According to LDA, monoclinic SnPt2Se6 (C2/m) (remark: doubtful: it includes the strain energy of another functional's geometry) has a heat of formation of -0.41 eV per atom.
According to vdW-DF, tetragonal indium monosulfide (InS) (I4/mcm) has a heat of formation of -0.66 eV per atom. As measured, InS (Pnnm) has a formation enthalpy of -33.6 kcal/mol (298 K, combustion calorimetry).
According to r2SCAN+rVV10, tetragonal Se3S5 (I4/mmm) (remark: doubtful: it includes the strain energy of another functional's geometry) has a heat of formation of 0.39 eV per atom.
According to optB88-vdW, hexagonal Pt6GeSi2 (P-6) has a heat of formation of -0.41 eV per atom.
According to SevenNet-0 (machine-learned potential), D022 NbPd3 (I4/mmm) has a heat of formation of -0.43 eV per atom.
According to PBEsol, tetragonal SrCaMoWO8 (I-4) (remark: doubtful: it includes the strain energy of another functional's geometry) has a heat of formation of -2.66 eV per atom.
According to revPBE, hexagonal CrTaC2 (P-6) has a heat of formation of 0.09 eV per atom.
At the PET-OMAD-S (machine-learned potential) level, a sheet of tungstenite (tungsten disulphide) (P63/mmc) (1 ML) (remark: doubtful: it includes the strain energy of another functional's geometry) shows a heat of formation of -0.90 eV per atom.
At the PET-OMAD-S (machine-learned potential) level, La3Sc (Imm2) shows a heat of formation of -0.01 eV per atom.
At the PBEsol level, orthorhombic HfZrTiN3 (Imm2) shows a heat of formation of -1.88 eV per atom.
At the PBEsol level, K2BiPb3 (R-3m) (remark: doubtful: the k-mesh, or the interpolation on it, may be too coarse) shows a heat of formation of -0.25 eV per atom.
At the PBE level, cubic CsRbCaZnBr6 (F-43m) shows a heat of formation of -1.65 eV per atom.
At the PBE level, tetragonal SrZrIn6 (P4/mmm) shows a heat of formation of -0.25 eV per atom.
According to AM05, Hf3C2N (Immm) (remark: doubtful: it includes the strain energy of another functional's geometry) has a heat of formation of -1.43 eV per atom.
According to r2SCAN, Ta6CN2 (P312) has a heat of formation of -0.94 eV per atom.
At the r2SCAN+rVV10 level, a sheet of trigonal SnSTe (P3m1) (1 ML) (remark: doubtful: it includes the strain energy of another functional's geometry) shows a heat of formation of -0.18 eV per atom.